Calculated properties

PBEsol predicts that a slab model of the (11-20) surface of AlGaZn2Zr2 (thickness ~8 Å, Mg replacing the outermost Al atoms) has a WF of 4.30 eV.

r2SCAN+SOC gives WTi4Ge3(101) surface in I4/mcm (11.3 Å thick) a WF of 3.94 eV.

PBEsol predicts that AgTiZr(101) surface in P4/nmm (9.7 Å thick) has a WF of 3.87 eV.

r2SCAN+SOC gives AuPt2Te3(0001) surface in P-3m1 (5.1 Å thick) (remark: doubtful) a WF of 4.97 eV.

LDA gives Mo2W3Ta2(10-11) surface in R-3m (11.4 Å thick) a WF of 3.75 eV.

PBEsol gives the (10-10) surface of Sc8Te in P-62m (14.5 Å film) a WF of 3.38 eV.

r2SCAN gives the (110) surface of MgYAu2 in P4/mmm (4.8 Å film) a WF of 3.52 eV.

PBEsol predicts that the (100) surface of SrCa2Pd2 in P4/mbm (3.9 Å film) (remark: doubtful) has a WF of 2.47 eV.